Calculated properties

At the DD-RSH-CAM level, an interstitial Mn atom in ordered Hf0.5Zr0.5O2 (P-1) (chemically ordered alloy) shows a nearest-neighbour distance dNN of Mn (neighbour: O), charge +4 of 1.80 Å, a nearest-neighbour distance dNN of Mn (neighbour: O), charge +3 of 1.84 Å, a nearest-neighbour distance dNN of Mn (neighbour: O), charge +2 of 1.89 Å, a nearest-neighbour distance dNN of Mn (neighbour: O), charge +1 of 2.02 Å, a nearest-neighbour distance dNN of Mn (neighbour: O), charge 0 of 2.02 Å and a nearest-neighbour distance dNN of Mn (neighbour: O), charge -1 of 2.04 Å. According to DFT-r2SCAN, Zr-site Mn in ordered PbZr0.5Ti0.5O3 (R3m) has a nearest-neighbour distance dNN of Mn (neighbour: O), charge +3 of 1.67 Å, a Δr(Mn) from the lattice site, q = +3 of 0.14 Å, a nearest-neighbour distance dNN of Mn (neighbour: O), charge +2 of 1.64 Å, a Δr(Mn) from the lattice site, q = +2 of 0.28 Å, a nearest-neighbour distance dNN of Mn (neighbour: O), charge 0 of 1.85 Å and a Δr(Mn) from the lattice site, q = 0 of 0.19 Å. According to DFT-r2SCAN, Ge-site Mn in rutile germanium dioxide has a nearest-neighbour distance dNN of Mn (neighbour: O), charge 0 of 1.88 Å and a Δr(Mn) from the lattice site, q = 0 of 0.00 Å.